Computed values

- pristine RuO$_{2}$(110), ordered monolayer of the amine C18H39N (R-NH2 → RNH2*, R = octadecyl), packing density 5.1 molecules/nm², 2 per supercell: r²SCAN+rVV10 on rev-vdW-DF2 geometries (remark: not checked against measurements; r2SCAN+rVV10's magnetism here may be an artefact) surface work function prior to functionalisation 5.61 eV
- AlMe2(OiPr) adsorbed on a free monolayer of WS2, not dissociated, surface concentration 0.72E14 cm-2: HSE06-D3//r²SCAN+rVV10 (remark: not checked against measurements; counts from the monomer, though the vapour can be largely dimers) E$_{slab}$+ads − E$_{slab}$ − E$_{ads}$,free -0.99 eV
- cubic ordered AlSb$_{0.75}$As$_{0.25}$ (P-43m, No. 215), Sn substitutional on As (Sn$_{As}$), ordered alloy: HSE06 hybrid DFT (remark: not checked against measurements) most positive stable charge state 0.00 e, lowest charge state that is stable -1 e
- the reaction Ru(CH2CHCHCH2)(PhEt)* + O* → Ru(CH2CHCHCH)(PhEt)* + OH* on Ru(0001), PhEt: ethylbenzene: harmonic transition-state theory on r²SCAN+rVV10//rev-vdW-DF2 (remark: the same calculation in rev-vdW-DF2 missed its lab check on barriers; a bond is so stretched that an adsorbate may be little more than its pieces; the barrier may be far too high, as the path may not begin at the reactant's lowest pose) log10 of the forward rate constant in site⁻¹ s⁻¹ at 200 °C and unit coverages -4.1, log10 of the forward rate constant in site⁻¹ s⁻¹ at 300 °C and unit coverages -1.4, log10 of the forward rate constant in site⁻¹ s⁻¹ at 400 °C and unit coverages 0.6
- CpNiNO + HCOOH → Ni(HCOO)(NO) + CpH (gas phase): transition-state theory with Eckart tunneling on PBE0-D3(BJ)//ωB97X-D3(BJ) (remark: the same calculation in ωB97M-V missed its lab check on rates; spin-contaminated; part of the path wasn't followed, so the barrier may be higher) log₁₀ of the rate coefficient in cm³ molecule⁻¹ s⁻¹ at 100 °C in the high-pressure limit -23.4, log₁₀ of the rate coefficient in cm³ molecule⁻¹ s⁻¹ at 200 °C in the high-pressure limit -21.2, log₁₀ of the rate coefficient in cm³ molecule⁻¹ s⁻¹ at 300 °C in the high-pressure limit -19.8, log₁₀ of the rate coefficient in cm³ molecule⁻¹ s⁻¹ at 400 °C in the high-pressure limit -18.7
- CH$_{3}$F adsorbed on the Si-terminated HfSi(210) surface (b < c < a): optB88-vdW//rev-vdW-DF2 (remark: the same calculation in rev-vdW-DF2 missed its lab check) chemisorption or physisorption energy (negative if bound) -0.66 eV, formation energy referenced to gas-phase CH$_{4}$, HF and H$_{2}$ 0.41 eV
- zinc selenide, Pt substitutional on Zn (Pt$_{Zn}$): HSE06 hybrid DFT (remark: a charge may not be stable) lowest charge state that is stable -2 e
- clean InP(110) surface, C atom (bonded to H and 2 O) of intact adsorbed HCOOH, surface concentration Γ = 0.68 nm⁻²: PBEsol ΔSCF on r²SCAN+rVV10 geometries (remark: its lab check passed, but had no case like this; less sure, as electrons probably drifted into a level that the hole pulls down) C 1s BE (vs. E$_{vac}$ of the adsorbate-free surface, one-point calibration to experiment) 293.24 eV